Computed values

## zinc-blende Si₀.₅Ge₀.₅ [F4̄3m], Cu_Si, an ordered alloy, charge -2, spin 1/2, about Cs symmetry, nucleus: Ge with 4 Si at 2.40 to 2.41 Å, 3.99 Å from the atom with the most spin, mean of 2 alike
hybrid DFT (HSE06) results
atomic spin population (Voronoi partitioning): 0.026 electrons
net s-electron spin within the atom's projector augmented-wave sphere: 0.003 electrons
p contribution to the site's PAW-sphere spin magnetisation: 0.015 electrons
d-projected spin magnetization within the atom's PAW sphere: 0.001 electrons

## alpha-quartz silicon(IV) oxide [P3₂21], Al_Si–Cuᵢ complex, charge +1, spin 1/2, about C1 symmetry, nucleus: Si with 4 O at 1.59 to 1.64 Å, 2.8 Å from the atom with the most spin
PBEsol on HSE06 geometries results
atomic spin population (Voronoi partitioning): 0.002 electrons

## diamond cubic Si [Fd-3m], interstitial N next to interstitial O, charge 0, spin 1/2, about Cs symmetry, nucleus: Si with 1 N at 1.75 Å and 3 Si at 2.32 to 2.42 Å, 2.72 Å from the atom with the most spin
PBEsol on HSE06 geometries results
remark: this charge is never the stable one
atomic spin population (Voronoi partitioning): 0.027 electrons

## monoclinic hafnium(IV) oxide, Auᵢ, charge +2, spin 1/2, about Ci symmetry, nucleus: Au with 4 O at 2.09 to 2.10 Å and 2 Hf at 2.61 Å, part of the defect and with the most spin
DD-PBE0 on HSE06 geometries results
remark: this charge is never the stable one
atomic spin population (Voronoi partitioning): 0.449 electrons

## 4H-carborundum, B_C, 4H polytype, charge +1, spin 1, on the quasi-cubic site of C, about Cs symmetry, nucleus: Si with 4 C at 1.88 to 1.90 Å, 4.77 Å from the atom with the most spin, mean of 2 alike
hybrid DFT (HSE06) results
remark: the ground state is unsure
atomic spin population (Voronoi partitioning): 0.012 electrons
net s-electron spin within the atom's projector augmented-wave sphere: -0.001 electrons
p contribution to the site's PAW-sphere spin magnetisation: 0.008 electrons
d-projected spin magnetization within the atom's PAW sphere: 0.006 electrons

## HfSiO4 [I41/amd], vacancy of O next to a vacancy of Si, charge -1, spin 1/2, about C1 symmetry, nucleus: Si with 4 O at 1.62 to 1.63 Å, 5.46 Å from the atom with the most spin
hybrid DFT (HSE06) results
remark: this charge is never the stable one
atomic spin population (Voronoi partitioning): 0.000 electrons

## β-Si3N4 [P63/m], B on Si's site next to C on N's site, charge +1, spin 1/2, on the N site with 3 Si at a mean 1.73 Å, about C1 symmetry, nucleus: Si with 4 N at 1.70 to 1.90 Å, 2.71 Å from the atom with the most spin
PBEsol on HSE06 geometries results
atomic spin population (Voronoi partitioning): 0.007 electrons

## HfZrO4 [Pc], vacancy of Hf, polar orthorhombic phase, Hf and Zr in alternate (001) planes, charge -1, spin 1/2, about C1 symmetry, nucleus: Hf with 7 O at 2.08 to 2.29 Å, 2.98 Å from the atom with the most spin
DD-PBE0 on HSE06 geometries results
remark: the state is in doubt
atomic spin population (Voronoi partitioning): 0.008 electrons